DFT results

RPBE ΔSCF on r2SCAN+rVV10 geometries gives a C atom (bonded to 3 H and C) of gaseous ethanethiol (EtSH) (isolated gas-phase molecule) a C 1s XPS binding energy on the vacuum scale with single-line experimental calibration of 290.85 eV and a C 1s XPS peak shift in binding energy, referenced to C with 4 bonded H neighbours in CH<sub>4</sub> vapour of 0.01 eV. r2SCAN ΔSCF on r2SCAN+rVV10 geometries gives a C atom (in C6H17HfN2O; bonded to 3 H and N; one of 2 alike) of the adsorbed product of the step O-Hf(NEtMe)3* + H2O → O-Hf(NEtMe)2(OH)* + HNEtMe (earlier: Hf(NEtMe)4 binds at O-H and loses NEtMe as HNEtMe) on HfO<sub>2</sub>(-111) (monoclinic, hydroxylated, 2.3 terminal OH nm⁻² + 2.3 bridging OH nm⁻²) (at a coverage of 0.76/nm²) (remark: its lab check passed, but had no case like this; the product may have lower forms) a binding energy E<sub>b</sub> of the carbon 1s level with respect to the vacuum level of the surface without adsorbates (calibrated to one measured line) of 290.75 eV. r2SCAN ΔSCF on r2SCAN+rVV10 geometries predicts that a C atom (bonded to 3 H, and to 3 Cu of the surface) of intact adsorbed CH3 on bare (111)-oriented copper surface (at a coverage of 1.14/nm²) has a C 1s core-electron binding energy (CEBE) from E<sub>F</sub> on a scale anchored to one measured line of 283.61 eV. RPBE ΔSCF on r2SCAN+rVV10 geometries gives a C atom (bonded to 3 H and S) of intact adsorbed MeSH on clean CoSi<sub>2</sub>(111) surface with Si–Co–Si trilayer termination (at a coverage of 0.91/nm²) (remark: its lab check passed, but had no case like this) a C 1s core-electron binding energy (CEBE) from E<sub>F</sub> on a scale anchored to one measured line of 284.78 eV. r2SCAN ΔSCF on r2SCAN+rVV10 geometries predicts that a C atom (in C13H17HfO; bonded to 3 C and Hf; one of 2 alike) of the adsorbed product of the step O-H* + Hf(MeCp)2Me(OMe) → O-Hf(MeCp)2(OMe)* + CH4 on α-cristobalite SiO<sub>2</sub>(101) surface with 4.9 single silanol groups per nm² (at a coverage of 0.61/nm²) (remark: its lab check passed, but had no case like this; the product may have lower forms) has a binding energy E<sub>b</sub> of the carbon 1s level with respect to the vacuum level of the surface without adsorbates (calibrated to one measured line) of 290.26 eV. r2SCAN ΔSCF on r2SCAN+rVV10 geometries predicts that a C atom (in C6H13S; bonded to 3 H and C) of reacted HexSH (split into C6H13S (on Zr) and H (on O)) on hydroxylated monoclinic ZrO<sub>2</sub> (-111) facet with 4.5 μ-OH groups per nm² (at a coverage of 0.75/nm²) (remark: its lab check passed, but had no case like this; other products may be lower) has a binding energy E<sub>b</sub> of the carbon 1s level with respect to the vacuum level of the surface without adsorbates (calibrated to one measured line) of 289.25 eV. PBEsol ΔSCF on r2SCAN+rVV10 geometries gives a C atom (in CO2; bonded to 2 O, and to O of the surface) of reacted CO2 (turned into CHO3 (with OH from the slab, on In and Zn)) on OH-terminated amorphous InGaZnO<sub>4</sub> (6.9 OH nm⁻²) (at a coverage of 0.86/nm²) (remark: its lab check passed, but had no case like this; one small patch, and a learned potential made the glass; the surface is metastable, as it has a lower form; other products may be lower; less sure, as electrons probably drifted into a level that the hole pulls down) a binding energy E<sub>b</sub> of the carbon 1s level with respect to the vacuum level of the surface without adsorbates (calibrated to one measured line) of 294.56 eV. HSE06 ΔSCF on r2SCAN+rVV10 geometries predicts that a C atom (bonded to 3 H and C; one of 12 alike) of gaseous tetrakis(tert-butoxo)hafnium (Hf(OtBu)4) (isolated molecule) (remark: its lab check passed, but lacked some of these elements) has a C 1s XPS binding energy on the vacuum scale with single-line experimental calibration of 290.05 eV and a C 1s XPS peak shift in binding energy, referenced to C with 4 bonded H neighbours in CH<sub>4</sub> vapour of -0.79 eV. PBEsol ΔSCF on r2SCAN+rVV10 geometries gives a C atom (in C4H10Ga; bonded to 2 H, C and Ga) of reacted GaEt3 (split into C4H10Ga (on Si and Ti) and C2H5 (on Si and Ti)) on bare, unpassivated (001) surface of the C54 polymorph of TiSi<sub>2</sub> (at a coverage of 0.64/nm²) (remark: its lab check passed, but had no case like this; the thin slab distorts; the surface is metastable, as it has a lower form; other products may be lower) a C 1s core-electron binding energy (CEBE) from E<sub>F</sub> on a scale anchored to one measured line of 284.63 eV. PBEsol ΔSCF on r2SCAN+rVV10 geometries gives a C atom (in CH3AlCl; bonded to 3 H and Al) of reacted AlMe2Cl (split into CH3AlCl (on Ge) and CH3 (on Ge)) on bare Ge(100) p(2×2) surface with tilted dimers (at a coverage of 0.78/nm²) (remark: its lab check passed, but had no case like this; other products may be lower) a binding energy E<sub>b</sub> of the carbon 1s level with respect to the vacuum level of the surface without adsorbates (calibrated to one measured line) of 287.83 eV. RPBE ΔSCF on r2SCAN+rVV10 geometries gives a C atom (in C6H13S; bonded to 3 H and C) of reacted HexSH (split into C6H13S (on Mo) and H (on Mo)) on Mo(110) with one threefold-site O atom per two top-layer Mo atoms (2×1 periodicity) (at a coverage of 0.89/nm²) (remark: its lab check passed, but had no case like this; other products may be lower; the hole is probably overscreened in this small cell) a C 1s core-electron binding energy (CEBE) from E<sub>F</sub> on a scale anchored to one measured line of 284.54 eV. r2SCAN ΔSCF on r2SCAN+rVV10 geometries gives a C atom (bonded to H, C and S, and to Al of the surface; one of 2 alike) of intact adsorbed thiophene on clean (110) surface of NiAl (at a coverage of 1.08/nm²) (remark: its lab check passed, but had no case like this) a C 1s core-electron binding energy (CEBE) from E<sub>F</sub> on a scale anchored to one measured line of 283.86 eV. PBEsol ΔSCF on r2SCAN+rVV10 geometries gives a C atom (bonded to N and 2 C; C-N 1.34 Å, C-C 1.38 to 1.50 Å) of gaseous N,N'-dimethyl-2,4-pentanediimine (enamine) (Hnacnac) (isolated molecule) a C 1s XPS binding energy on the vacuum scale with single-line experimental calibration of 291.06 eV and a C 1s XPS peak shift in binding energy, referenced to C with 4 bonded H neighbours in CH<sub>4</sub> vapour of 0.22 eV. PBEsol ΔSCF on r2SCAN+rVV10 geometries predicts that a C atom (in CO; bonded to O, and to 2 W of the surface) of reacted CoCp(CO)2 (split into C6H5CoO (on W) and CO (on W)) on bare (110)-oriented tungsten surface (at a coverage of 0.88/nm²) (remark: its lab check passed, but had no case like this; other products may be lower) has a C 1s core-electron binding energy (CEBE) from E<sub>F</sub> on a scale anchored to one measured line of 285.28 eV. HSE06 ΔSCF on r2SCAN+rVV10 geometries gives a C atom (bonded to 3 H and N; one of 6 alike) of gaseous (tert-butyl)tris(dimethylamido)tin (Sn(tBu)(NMe2)3) (isolated gas-phase molecule) a C 1s XPS binding energy on the vacuum scale with single-line experimental calibration of 290.89 eV and a C 1s XPS peak shift in binding energy, referenced to C with 4 bonded H neighbours in CH<sub>4</sub> vapour of 0.05 eV. HSE06 ΔSCF on r2SCAN+rVV10 geometries predicts that a C atom (bonded to 3 H and C) of gaseous trimethyl(methylcyclopentadienyl)platinum (Pt(MeCp)Me3) (isolated molecule) (remark: its lab check passed, but lacked some of these elements) has a C 1s XPS binding energy on the vacuum scale with single-line experimental calibration of 290.82 eV and a C 1s XPS peak shift in binding energy, referenced to C with 4 bonded H neighbours in CH<sub>4</sub> vapour of -0.02 eV. PBEsol ΔSCF on r2SCAN+rVV10 geometries predicts that a C atom (in C2H5Zn; bonded to 2 H, C and Zn) of reacted ZnEt2 (split into C2H5Zn (on Ir) and C2H5 (on Ir)) on (2×2)-O_fcc/Ir(111) at θ_O = 0.25 (at a coverage of 0.98/nm²) (remark: its lab check passed, but had no case like this; other products may be lower) has a C 1s core-electron binding energy (CEBE) from E<sub>F</sub> on a scale anchored to one measured line of 282.96 eV. r2SCAN ΔSCF on r2SCAN+rVV10 geometries gives a C atom (bonded to 3 H and C) of intact adsorbed EtSH on bare (0001)-oriented cobalt surface (at a coverage of 1.19/nm²) (remark: its lab check passed, but had no case like this; at best metastable, as a reacted form is lower; the hole is probably overscreened in this small cell) a C 1s core-electron binding energy (CEBE) from E<sub>F</sub> on a scale anchored to one measured line of 285.37 eV. RPBE ΔSCF on r2SCAN+rVV10 geometries gives a C atom (bonded to 2 F and C, and to Si of the surface; one of 2 alike) of intact adsorbed hexafluorobutadiene on pristine NiSi(010) in the Pnma setting with b as the smallest lattice parameter (at a coverage of 0.89/nm²) (remark: its lab check passed, but had no case like this; the thin slab distorts; the surface is metastable, as it has a lower form; at best metastable, as a reacted form is lower) a C 1s core-electron binding energy (CEBE) from E<sub>F</sub> on a scale anchored to one measured line of 288.16 eV. r2SCAN ΔSCF on r2SCAN+rVV10 geometries predicts that a C atom (bonded to H and 2 C; one of 3 alike) of gaseous tris(acetylacetonato)cobalt (Co(acac)3) (isolated gas-phase molecule) has a C 1s XPS binding energy on the vacuum scale with single-line experimental calibration of 289.17 eV, a C 1s XPS peak shift in binding energy, referenced to C with 4 bonded H neighbours in CH<sub>4</sub> vapour of -1.67 eV, a C 1s initial-state shift vs. C bound to 4 H in CH<sub>4</sub>(g) of 0.00 eV and a final-state contribution to the C 1s core-level shift relative to C bonded to 4 H in gas-phase CH<sub>4</sub> of -1.67 eV. PBEsol ΔSCF on r2SCAN+rVV10 geometries gives a C atom (bonded to 3 H and N) of intact adsorbed HNEtMe on bare Si(100), with buckled dimers (p(2×2)) (coverage 0.85 per nm²) a binding energy E<sub>b</sub> of the carbon 1s level with respect to the vacuum level of the surface without adsorbates (calibrated to one measured line) of 291.30 eV. HSE06 ΔSCF on r2SCAN+rVV10 geometries gives a C atom (in C6H18HfN3; bonded to 3 H and N; one of 6 alike) of the adsorbed product of the step Hf(NMe2)4 → Hf(NMe2)3* + NMe2* on clean (10-10) surface of GaN (at a coverage of 1.01/nm²) (remark: its lab check passed, but had no case like this; the product may have lower forms) a binding energy E<sub>b</sub> of the carbon 1s level with respect to the vacuum level of the surface without adsorbates (calibrated to one measured line) of 291.35 eV. r2SCAN ΔSCF on r2SCAN+rVV10 geometries predicts that a C atom (bonded to 3 H and Si; one of 3 alike) of gaseous fluorotrimethylsilane (SiMe3F) (isolated molecule) has a C 1s XPS binding energy on the vacuum scale with single-line experimental calibration of 290.13 eV, a C 1s XPS peak shift in binding energy, referenced to C with 4 bonded H neighbours in CH<sub>4</sub> vapour of -0.71 eV, a C 1s initial-state shift vs. C bound to 4 H in CH<sub>4</sub>(g) of 0.02 eV and a final-state contribution to the C 1s core-level shift relative to C bonded to 4 H in gas-phase CH<sub>4</sub> of -0.73 eV. PBEsol ΔSCF on r2SCAN+rVV10 geometries predicts that a C atom (bonded to 2 F and C, and to O of the surface) of intact adsorbed hexafluorobutadiene on O-precovered Ru(0001) (0.25 ML, hcp sites, 2×2) (at a coverage of 0.99/nm²) (remark: its lab check passed, but had no case like this; at best metastable, as a reacted form is lower; a bond of the surface opens) has a C 1s core-electron binding energy (CEBE) from E<sub>F</sub> on a scale anchored to one measured line of 289.81 eV. r2SCAN ΔSCF on r2SCAN+rVV10 geometries gives a C atom (in C4H9S; bonded to 2 H and 2 C; one of 2 alike) of reacted BuSH (split into C4H9S (on Ru) and H (on Ru)) on bare RuAl(110) (coverage 1.00 per nm²) (remark: its lab check passed, but had no case like this; other products may be lower) a C 1s core-electron binding energy (CEBE) from E<sub>F</sub> on a scale anchored to one measured line of 284.70 eV. r2SCAN ΔSCF on r2SCAN+rVV10 geometries predicts that a C atom (in CH3AlCl; bonded to 3 H and Al) of reacted AlMe2Cl (split into CH3AlCl (on Rh) and CH3 (on Rh)) on bare Rh(111) (coverage 1.01 per nm²) (remark: its lab check passed, but had no case like this; other products may be lower) has a C 1s core-electron binding energy (CEBE) from E<sub>F</sub> on a scale anchored to one measured line of 283.09 eV. PBEsol ΔSCF on r2SCAN+rVV10 geometries predicts that a C atom (bonded to 2 H, C and Si) of intact adsorbed Si(nPr)Cl3 on clean (100) surface of TiN (at a coverage of 0.86/nm²) (remark: its lab check passed, but had no case like this; at best metastable, as a reacted form is lower; a bond of the surface opens; the hole is probably overscreened in this small cell) has a C 1s core-electron binding energy (CEBE) from E<sub>F</sub> on a scale anchored to one measured line of 285.04 eV. r2SCAN ΔSCF on r2SCAN+rVV10 geometries gives a C atom (bonded to 2 H, O and C) of gaseous butanol (BuOH) (isolated molecule) a C 1s XPS binding energy on the vacuum scale with single-line experimental calibration of 292.09 eV, a C 1s XPS peak shift in binding energy, referenced to C with 4 bonded H neighbours in CH<sub>4</sub> vapour of 1.25 eV, a C 1s initial-state shift vs. C bound to 4 H in CH<sub>4</sub>(g) of 1.78 eV and a final-state contribution to the C 1s core-level shift relative to C bonded to 4 H in gas-phase CH<sub>4</sub> of -0.53 eV. PBEsol ΔSCF on r2SCAN+rVV10 geometries gives a C atom (bonded to 2 N and C) of gaseous N,N'-dimethylacetamidine (HMe-amd) (isolated gas-phase molecule) a C 1s XPS binding energy on the vacuum scale with single-line experimental calibration of 292.05 eV and a C 1s XPS peak shift in binding energy, referenced to C with 4 bonded H neighbours in CH<sub>4</sub> vapour of 1.21 eV. r2SCAN ΔSCF on r2SCAN+rVV10 geometries gives a C atom (bonded to 3 H and C; one of 4 alike) of gaseous diisopropylzinc (Zn(iPr)2) (isolated gas-phase molecule) (remark: its lab check passed, but lacked some of these elements) a C 1s XPS binding energy on the vacuum scale with single-line experimental calibration of 290.21 eV, a C 1s XPS peak shift in binding energy, referenced to C with 4 bonded H neighbours in CH<sub>4</sub> vapour of -0.63 eV, a C 1s initial-state shift vs. C bound to 4 H in CH<sub>4</sub>(g) of 0.16 eV and a final-state contribution to the C 1s core-level shift relative to C bonded to 4 H in gas-phase CH<sub>4</sub> of -0.79 eV. RPBE ΔSCF on r2SCAN+rVV10 geometries gives a C atom (bonded to 3 H and O) of intact adsorbed MeOH on uncovered, distorted (100) face of TaN in its cubic phase (at a coverage of 0.65/nm²) (remark: its lab check passed, but had no case like this; the thin slab distorts; the surface is metastable, as it has a lower form; the slab is probably too thin, so it may be 0.4 eV off) a C 1s core-electron binding energy (CEBE) from E<sub>F</sub> on a scale anchored to one measured line of 287.58 eV. HSE06 ΔSCF on r2SCAN+rVV10 geometries gives a C atom (bonded to 3 H and C; one of 3 alike) of intact adsorbed tBuNH2 on amorphous Al2O3 with 7.2 OH per nm² (coverage 0.90 per nm²) (remark: one small patch, and a learned potential made the glass; the surface is metastable, as it has a lower form) a binding energy E<sub>b</sub> of the carbon 1s level with respect to the vacuum level of the surface without adsorbates (calibrated to one measured line) of 290.62 eV.